{"compound": "fully oxygen-covered TiN(111), with the O adatoms extending the N sublattice and a third of them carrying H", "system": "surface Ti atom (bonded to 3 O, and to 2 O of the adsorbate; 0.8 Å above the adsorbate-free surface's top heavy atom) beside intact adsorbed O2, adsorbed at a surface density of 1.08 × 10¹⁴ per cm²", "method": "r²SCAN ΔSCF on r²SCAN+rVV10 geometries", "remark": "its lab check passed, but had no case like this; an idealized termination; at best metastable, as a reacted form is lower; a bond of the surface opens", "core-level Ti 2p3/2 binding-energy shift (relative to the substrate's own line) [eV]": 1.35, "initial-state part of the Ti 2p3/2 shift (relative to the substrate's own line) [eV]": 0.59, "final-state (screening) part of the Ti 2p3/2 shift (relative to the substrate's own line) [eV]": 0.76}
{"compound": "bare C54-TiSi2(001)", "system": "surface Ti atom (bonded to 7 Si, and to Cl and Al of the adsorbate; level with the adsorbate-free surface's top heavy atom) beside intact adsorbed AlCl3, coverage 0.64 per nm²", "method": "PBEsol ΔSCF on r²SCAN+rVV10 geometries", "remark": "its lab check passed, but had no case like this; the thin slab distorts; the surface is metastable, as it has a lower form; at best metastable, as a reacted form is lower; a bond of the surface opens", "core-level Ti 2p3/2 binding-energy shift (relative to the substrate's own line) [eV]": 0.59}